compound & space group & case & functional & result \\
\hline
TaNb$_{2}$Cr$_{2}$Mo & #65 & biaxial ε$_{∥}$ = -2.4%, (010) plane & HSE06 hybrid DFT & average volume per atom 14.8 Å³ per atom \\
BaMgTe$_{2}$ & #160 & - & r2SCAN meta-GGA & mass density 5.073 g/cm³; mean NN distance 3.145 Å; lattice constant a 4.496 Å; cell parameter along the c axis 23.38 Å; mean distance d$_{avg}$ of the 6 nearest atoms from the Mg site 3.049 Å \\